First-principles data

crystal & space group & functional & enthalpy of formation [eV atom⁻¹] \\
\hline
orthorhombic Na$_4$CuCoS$_4$ & I222 & r2SCAN & -0.94 \\
tetragonal ZnNi$_2$O$_4$ & I4$_1$/amd & r2SCAN & -1.27 \\